Computed values

[r²SCAN ΔSCF on HSE06 geometries] Hf0.5Zr0.5O2/SiO2/Si(001), O atom (bonded to 2 Si at 1.63 to 1.65 Å with an angle of 166°; 4.7 Å from the defect's centre; 2.6 Å into the amorphous SiO2 from the Si/SiO2 interface at the channel's lower face) at an O vacancy (charge 0; 0.9 Å into the amorphous Hf0.5Zr0.5O2 from the SiO2/Hf0.5Zr0.5O2 interface nearest the channel's lower face) in a stack (remark: atoms' shifts narrowly missed their lab check; one small model of the interface): core-level O 1s binding-energy shift (relative to the same atom without the defect) = -0.21 eV
[r²SCAN+rVV10] Cl-covered Ru(10-10) at a coverage of 2.2 Cl atoms/nm², starting from the clean surface, cell area 0.92 nm² (remark: its electronic state is in doubt; r2SCAN+rVV10's magnetism here may be an artefact): mean Bader charge (added Cl bonded to 2 Ru) = -0.48 e, mean Cl-Ru bond length (added Cl bonded to 2 Ru) = 2.391 Å
[r²SCAN with HSE06 band edges] HfSiO4 (I41/amd), interstitial silver atom (Ag_i) (remark: a lower state may be missing; the carriers may be the host's own): zero phonon line (hole capture at charge -1) = 5.02 eV, relaxation energy (hole capture at charge -1) = 1.87 eV, mean phonon energy (hole capture at charge -1) = 49 meV, classical barrier to nonradiative capture (hole capture at charge -1) = 1.34 eV, emission width at 300 K (hole capture at charge -1) = 0.83 eV
[HSE] Ge, interstitial chromium atom (Cr_i), at the measured lattice, charge +1, spin 5/2, about Td symmetry, nucleus: Ge with 4 Ge at 2.43 to 2.51 Å and 1 Cr at 2.58 Å, 2.58 Å from the atom with the most spin, mean of 4 alike (remark: the isotropic part lacks core polarization): principal ⁷³Ge hyperfine value (smallest in size) = 2.84 MHz, principal ⁷³Ge hyperfine value (middle in size) = 2.84 MHz, principal ⁷³Ge hyperfine value (largest in size) = 3.79 MHz
[DD-PBE0 on HSE06 geometries] monoclinic HfO2, hafnium-site osmium (Os_Hf), charge +2, spin 1, about C1 symmetry, nucleus: O with 1 Os at 2.02 Å and 3 Hf at 2.23 to 2.35 Å, 2.02 Å from the atom with the most spin: isotropic ¹⁷O hyperfine coupling a = -4.05 MHz, axial ¹⁷O hyperfine coupling b (A∥ = a + 2b) = -4.75 MHz, quadrupole coupling eQVzz/h of ¹⁷O = -5.66 MHz, net spin on the atom (in its Voronoi cell) = 0.087 electrons
[rev-vdW-DF2] clean AlN(10-10) surface, ordered monolayer of the phosphonic acid C4H11O3P (R-PO(OH)2 → RPO3H* + H*, R = butyl, H* on a surface anion), Γ = 2.59 molecules nm⁻², 2/cell (remark: not checked against measurements; protons moved, so the layer isn't quite the equation's product): reaction energy per molecule (from the uncoated surface and the gas, negative if favourable) = -6.73 eV, reaction energy per area (from the uncoated surface and the gas, negative if favourable) = -17.4 eV/nm²
[binary-encounter-Bethe (BEB) theory on G0W0 levels//ωB97X-D3(BJ)] gaseous Mo(CO)(PH3), name: carbonyl(phosphine)molybdenum (remark: not checked against measurements; a ground state's spin is unsure): total electron-impact ionization cross section at 50 eV = 16.9 Å², total electron-impact ionization cross section at 70 eV = 17.1 Å², total electron-impact ionization cross section at 100 eV = 16.3 Å², total electron-impact ionization cross section at 200 eV = 12.6 Å², total electron-impact ionization cross section at 500 eV = 7.24 Å², total electron-impact ionization cross section at 1000 eV = 4.36 Å²
[r²SCAN+rVV10] Re_4 cluster on the clean wurtzite ZnO(10-10) surface, most stable 3D or vertical isomer: shortest Re-Re distance within the cluster = 2.15 Å, shortest distance to a surface O atom = 2.01 Å, net Bader charge on the cluster = 1.36 e, net Hirshfeld spin moment on the cluster = 0.0 μB, adhesion energy against the free cluster frozen in this shape (positive if bound) = 7.62 eV